Simulation summary

cubic SrTiO3 (space group Pm-3m), +0.75% biaxial strain in the (001) plane / PET-MAD-S 1.6 (machine-learned potential) / strain energy: 1.486 meV per atom / avg. in-plane stress (+ = tension): 2.650 GPa